Relaxed structures from a DFT study of the gas-phase oxidative addition RhCl(PF3) + HF → RhHClF(PF3)

They can include metastable forms and fragments. Learned potentials proposed many of the starting structures.

A free molecule (1 Cl, 4 F, 1 H, 1 P and 1 Rh atoms, singlet), relaxed in ωB97X-D3(BJ):
8
pbc="F F F"
Rh 0.916 -0.703 0.587
Cl 1.414 -1.416 -1.516
F 0.678 -0.454 2.473
F -0.462 1.205 -1.439
P -0.712 0.241 -0.273
F -1.812 -0.664 -0.853
F -1.542 1.143 0.658
H 1.519 0.647 0.362

The reactants' complex (1 Cl, 4 F, 1 H, 1 P and 1 Rh atoms, triplet), relaxed in ωB97X-D3(BJ):
8
pbc="F F F"
Rh -0.494 -0.515 0.652
Cl -1.429 -0.489 2.8
F 1.903 -0.203 -1.517
P 0.388 -0.525 -1.366
F -0.18 0.465 -2.426
F 0.337 -1.834 -2.21
F -0.017 1.782 1.691
H -0.507 1.319 2.375
